Compound & Symmetry & Functional & Remark & Result \\
\hline
BeZn4Se5 & #82 & PBEsol & - & CBM effective mass 0.12 m_0 \\
TiMo2SiC2 & #194 & HSE06 & - & calculated bandgap 0.00 eV \\
CuAu2Zn & #123 & WC & doubtful: it relaxed to a cell whose proportions differ from the given one's by over 8% & average DOS within approximately ±0.2 eV of the Fermi level 0.272 states/eV per atom; average Fermi velocity 10.61 10⁵ m/s \\
Zr3ScV4Ge4 & I4mm & r2SCAN+D3(BJ)-ATM & - & heat of formation -0.75 eV atom⁻¹ \\
ZnGe4O9 & C2 & r2SCAN & - & theoretical density 5.165 g/cm3; mean nearest-neighbour (NN) spacing 1.788 Å; lattice constant a 7.087 Å; b 10.40 Å; c 4.843 Å; ∠(a, c) of the conventional cell 115.8 ° \\
Li2AgPS4 & #121 & optPBE-vdW & - & heat of formation -0.82 eV atom⁻¹ \\
ordered Na0.5Li1.5BeTeS & #8 & HISS & doubtful & directionally averaged hole effective mass (harmonic mean) 0.561 m_0 \\
Ca2Co2AgAuGe4 & C222 & LDA & not the ground state; doubtful: it includes the strain energy of another functional's geometry & heat of formation -0.35 eV atom⁻¹ \\